{"formula": "KMnO₂", "sg": "P2/c", "xc": "PBEsol", "K-site bond length averaged over the 6 nearest neighbours [Å]": 2.642}